SnNi3S4 (P-43m) was studied in GGA-PBEsol, where its lowest optical phonon at the zone centre (negative if imaginary) equals 83.06 cm⁻¹.

Ag1 Cl6 Rb1 Si1 (P312) (at p = 2 GPa) was studied in GGA-PBEsol, where its volume equals 25.8 Å³/atom.

Nb4Mn2Ir4NiPtAl4 (I-42m) was studied in GGA-PBEsol, where its volume equals 14.3 Å³/atom.

ordered GeSe0.25Te0.75 (Pmc21) (ε_biax = +3% in the (001) plane) was studied in rev-vdW-DF2, where its calculated band gap equals 0.53 eV.

Within SCAN+rVV10, Te3 Zr1 (P4/mmm) (remark: doubtful) is found to have a density of states within about 0.2 eV of the Fermi level of 0.914 states/eV per atom and a mean Fermi velocity of 4.559 10⁵ m/s.

Hg2 P2 Yb1 (P-3m1) was studied in r²SCAN, where its lowest optical phonon at the zone centre (negative if imaginary) equals 47.98 cm⁻¹.

SnGe3Pb6 (Imm2) was studied in MS0 (remark: doubtful: it includes the strain energy of another functional's geometry), where its formation energy equals 0.19 eV/atom.

Within GGA-PBEsol, Hg1 Pb3 Te4 (P4/mmm) (at p = 4 GPa) (remark: doubtful: the average over energy may be far from the value at the Fermi level itself, and can even change the other way) is found to have a density of states within about 0.2 eV of the Fermi level of 0.321 states/eV per atom.

Within GGA-PBEsol, Fe1 Mn1 Nb1 Sc1 (P42/mmc) (ε_biax = +4.5% in the (001) plane) is found to have a strain normal to the (001) plane of -2.728 %.

C1 Ho2 N2 O2 (P-3m1) (at p = 5 GPa) was studied in SevenNet-0 (machine-learned potential), where its volume equals 13.5 Å³/atom.

ordered Hf0.5Ti0.5O2 (P-421m) (ε_biax = +1% in the (001) plane) was studied in GGA-PBEsol, where its mean electronic relative permittivity equals 6.115, its long-wavelength refractive index (mean over directions) equals 2.473 and its birefringence (extraordinary less ordinary index) equals 0.154. Experimentally, Hf0.5Ti0.5O2 (orthorhombic, Pbcn) has a refractive index of 2.08 (film, at 550 nm, as deposited, XPS Hf:Ti 0.48:0.52).

Within WC, Al3 In1 N3 Sb1 (Cm) is found to have a formation energy of -0.76 eV/atom.